crystal & symmetry & system & theory & result \\
\hline
BiPb₂Se₆Ti & R-3 & -3% (0001) biaxial strain, out-of-plane dimension fixed & r2SCAN & density of states within about 0.2 eV of the Fermi level 0.463 states/eV per atom; energy relative to the unstrained cell 15.62 meV/atom; mean in-plane stress, positive in tension -2.937 GPa \\
Pt₂Se₄Te₂Ti & Cm & keeping the ZrPt₂Se₄Te₂ lattice & rev-vdW-DF2 & density of states within about 0.2 eV of the Fermi level 0.302 states/eV per atom \\
AlHf₂Zn & Pmmm & - & HISS+SOC & density of states within about 0.2 eV of the Fermi level 0.590 states/eV per atom; mean Fermi velocity 3.665 10⁵ m/s \\
Co₂Ir₆Ni & Fmmm & - & PBEsol & density of states within about 0.2 eV of the Fermi level 1.126 states/eV per atom; spin polarisation near the Fermi level -3.61 %; largest spin moment on one atom 1.190 μB \\